Simulation summary

| Compound | Symmetry | Theory | Calculated smallest direct band-gap energy Eg,dir [eV] | Theoretical density [g/cm^3] |
|---|---|---|---|---|
| tetragonal Sr2ScPO2 | I4/mmm, No. 139 | HSE06 hybrid DFT | 0.21 | 4.33 |